Simulation summary

Within r2SCAN+D3(BJ), Al2 As1 Ga1 In1 N3 (space group Pm, No. 6) (remark: doubtful: it includes the strain energy of another functional's geometry) is found to have a formation energy of -0.72 eV per atom.

Within r2SCAN, Se5 Ta1 V1 (space group P$\bar{1}$, No. 2) (remark: doubtful: it includes the strain energy of another functional's geometry) is found to have a formation energy of -0.57 eV per atom.

Within optPBE-vdW, F1 Lu1 O3 Sr2 (space group P4/nmm, No. 129) (remark: doubtful: it includes the strain energy of another functional's geometry) is found to have a formation energy of -3.45 eV per atom.

Ca2 In1 (space group Cmc2$_{1}$, No. 36) was studied in PBEsol, where its formation energy equals -0.28 eV per atom.

In1 Pd4 Sn1 (space group Cmmm, No. 65) was studied in rVV10 (remark: doubtful: it includes the strain energy of another functional's geometry), where its formation energy equals -0.37 eV per atom.

Within PET-MAD-S 1.6 (machine-learned potential), Sb4 Zr5 (space group P6$_{3}$/mcm, No. 193) is found to have a formation energy of -0.79 eV per atom.

Ag4 Cu3 Ni2 Sn3 (space group P3m1, No. 156) was studied in r2SCAN, where its formation energy equals 0.15 eV per atom.

Hf3PtSe8 (space group P-3m1) was studied in optB86b-vdW (remark: doubtful: it includes the strain energy of another functional's geometry), where its formation energy equals -1.10 eV per atom.